ordered Sn0.5Ge0.25Si0.25 in P-4m2, -0.5% (001) biaxial strain by LDA+SOC => calculated VBM–CBM gap 0.00 eV
Nb2PtAu in I4/mmm by DFT (LDA) => DOS within ~0.2 eV of EF 0.699 states/eV per atom, mean magnitude of the group velocity on the Fermi surface 5.432 10⁵ m/s